Calculated properties

| Formula | Space group | System | Method | Remark | Result |
|---|---|---|---|---|---|
| SnZnCs2Te4(100) surface | I-42m | film thickness 9.0 Å | r²SCAN | - | VBM depth below vacuum 5.37 eV |
| MoNb2ZrN4 | P3m1 | N_i⁰, supercell of 32 atoms | LDA | - | average DOS within approximately ±0.4 eV of the Fermi level 0.333 states/eV per atom |
| Ga5AlAgSr | P4mm | - | HSE06 | doubtful: the cell and its end members may not have kept one structure | mixing energy relative to SrAgAl6 and SrAgGa6 in the P4/mmm structure 12.36 meV atom⁻¹ |
| HfWMo2Si8 | Cmmm | neutral C interstitial, 24-atom cell | r²SCAN | - | average DOS within approximately ±0.4 eV of the Fermi level 0.261 states/eV per atom |
| Ca2RaAs2(11-20) surface | P-3m1 | film thickness 12.2 Å | HSE06 | - | computed energy band gap 1.47 eV |
| Ru3B(110) surface | Cmcm | film thickness 8.0 Å | PBEsol | - | electron work function 4.53 eV |
| alpha-WP2 | - | Sb_P (6-fold site), 1 of 24 replaced | r²SCAN | - | average DOS within approximately ±0.4 eV of the Fermi level 0.314 states/eV per atom |
| ZrIn3Y3Te8 | R-3m | - | LDA | - | computed E_LUMO − E_HOMO 0.000 eV |